formula & space group & case & functional & remark & E$_{f}$ [eV per atom] & experiment \\
\hline
Ca$_{4}$CTeI$_{2}$ & C2/m & - & DFT-PBE & - & -1.05 & - \\
GaAl$_{5}$As$_{6}$ & Pm & - & PET-OMAD-S (machine-learned potential) & - & -0.41 & - \\
CsLaMoO$_{5}$ & P4/nmm & - & AM05 & doubtful: it includes the strain energy of another functional's geometry & -2.53 & - \\
TiVRe & Imma & - & DFT-PBE & doubtful: it includes the strain energy of another functional's geometry & -0.27 & - \\
LaBiTe$_{3}$ & Cmcm & - & DFT (LDA) & - & -0.71 & - \\
cubic CaTiO$_{3}$ & - & Cmmm starting structure & SevenNet-l3i5 (machine-learned potential) & - & -3.08 & CaTiO3 (Pnma): formation enthalpy = -1660.6 kJ/mol, or -3.4422 eV/atom (298 K) \\
LuCo$_{6}$Ge$_{6}$ & P6/mmm & - & DFT-PBEsol & - & -0.34 & - \\
Mg2SnGeO4 & Cm & - & rev-vdW-DF2 & - & -1.99 & - \\
ScCoBC & P4mm & - & MACE-MPA-0 (machine-learned potential) & - & -0.37 & - \\
Sc$_{2}$O$_{2}$Te & I4/mmm & - & DFT-PBEsol & doubtful: it includes the strain energy of another functional's geometry & -2.82 & - \\
CuCdSnO$_{3}$ & P4mm & - & rev-vdW-DF2 & - & -0.93 & - \\
MnFePdNi$_{9}$ & Amm2 & - & DFT-PBEsol & - & -0.04 & - \\
MnNi$_{4}$In & P6$_{3}$mc & - & DFT-PBE & - & -0.06 & - \\
ordered MoS$_{1.5}$Te$_{0.5}$ & Imm2 & - & PET-OMat-S (machine-learned potential) & doubtful: it includes the strain energy of another functional's geometry & -0.69 & - \\
HfTiSe$_{2}$Te$_{2}$ & - & nanosheet & DFT-PBEsol & doubtful: it includes the strain energy of another functional's geometry & -0.93 & - \\
NaSbTe$_{2}$ & P4/mmm & - & DFT-PBEsol & - & -0.34 & - \\